{"compound": "β-Si3N4(0001) terminated by 6.0 NH2 and 6.0 NH per nm², after substitution of 0.7 NH2 per nm² by Cl", "system": "1.50 nm² supercell", "method": "r2SCAN+rVV10", "change in vacuum level on surface modification, aligned to the potential in the slab interior [eV]": 0.28}
{"compound": "amorphous HfO2 with 6.7 OH per nm², after replacing 0.8 OH per nm² by Br", "system": "1.20 nm² cell", "method": "HSE06//r2SCAN+rVV10", "remark": "one patch of a glass that a learned potential made", "change in vacuum level on surface modification, aligned to the potential in the slab interior [eV]": 0.73}
{"compound": "Si(111), with one H on each top Si atom, after adsorbing 2.6 HCl per nm²", "system": "1.15 nm² cell", "method": "HSE06//r2SCAN+rVV10", "remark": "a rebuilt layer, which a real surface needn't reach; r2SCAN+rVV10 missed its lab check on level shifts", "change in vacuum level on surface modification, aligned to the potential in the slab interior [eV]": 0.42}
{"compound": "fluorinated wurtzite ZnO(0001) (5.6 bridging F/nm²) after substitution of 3.7 O/nm² by 2 F each", "system": "1.08 nm² supercell", "method": "RPBE//r2SCAN+rVV10", "remark": "the polar slab has an unscreened field", "change in vacuum level on surface modification, aligned to the potential in the slab interior [eV]": 0.60}
{"compound": "initially bare Si0.5Ge0.5(100), with buckled dimers (p(2×2)), after adsorbing 4.9 Br per nm²", "system": "1.23 nm² supercell", "method": "RPBE//r2SCAN+rVV10", "remark": "one random arrangement of the alloy; r2SCAN+rVV10 missed its lab check on level shifts", "change in vacuum level on surface modification, aligned to the potential in the slab interior [eV]": 0.69}
{"compound": "amorphous SiO2 with free OH (rearranged, 5.5 HF adsorbed per nm²)", "system": "1.45 nm² supercell", "method": "RPBE//r2SCAN+rVV10", "remark": "a rebuilt layer, which a real surface needn't reach; one patch of a glass that a learned potential made", "change in vacuum level on surface modification, aligned to the potential in the slab interior [eV]": 0.18}
{"compound": "initially bare α-Al2O3(0001), after adsorbing 5.1 HBr per nm²", "system": "1.37 nm² cell", "method": "RPBE//r2SCAN+rVV10", "change in vacuum level on surface modification, aligned to the potential in the slab interior [eV]": 2.28}
{"compound": "AlN(10-10), with one OH on each top Al and one H on each top N, after adsorbing 8.6 HF per nm²", "system": "0.93 nm² supercell", "method": "RPBE//r2SCAN+rVV10", "remark": "a rebuilt layer, which a real surface needn't reach; the starting surface has a lower form", "change in vacuum level on surface modification, aligned to the potential in the slab interior [eV]": -1.79}